Computed values

We ran r²SCAN on LaMgSn in Pnma, #62 and found that its plasma frequency is 2.18 eV, its rms electron group velocity at E_F is 3.37 ×10⁵ m/s, its product of electrical resistivity ρ and carrier mean free path λ is 40.2 ×10⁻¹⁶ Ω m², its minimum unscreened plasma frequency is 1.77 eV, its max. plasma freq. is 2.49 eV and its best-axis ρλ is 34.2 ×10⁻¹⁶ Ω m².
We ran r²SCAN on Ba2CaAmO6 in P21/c, #14 and found that its magnetization is 0.22 T.
We ran r2SCAN+rVV10 on Cs2CuI3Br in Immm, #71 and found that its magnetization is 0.019 T and its DOS spin polarization at E_F is -20 %.
When Pt2InSn2 in P63/mmc, #194 is calculated with r²SCAN, the reflection dip wavelength λ_dip is 580 nm and the reflectance at the local minimum of the reflection spectrum is 53 %.
We ran r2SCAN+U on MoO2Te in P-1, #2 and found that its volume scaling exponent of the magnetic moment is 0.28 and its inverse volume compressibility is 105 GPa.
When Li3Sr2US6 in C2/m, #12 is calculated with r²SCAN, the formation enthalpy is -1.87 eV per atom.
We ran r²SCAN on Ba2Ag3Zn2 in Cmcm, #63 and found that its 5p-projected electron count per Ba site in the occupied bands is 6.0, its occupied Ba 5p band center relative to the Fermi level is -14.09 eV, its 4d-projected electron count per Ag site in the occupied bands is 9.9, its occupied Ag 4d band center relative to the Fermi level is -5.05 eV, its 3d-projected electron count per Zn site in the occupied bands is 10 and its occupied Zn 3d band center relative to the Fermi level is -7.42 eV.
We ran r²SCAN on Hf4Zn in I4/mmm, #139 and found that its average QTAIM charge of Hf is 0.35 e and its average QTAIM charge of Zn is -1.17 e.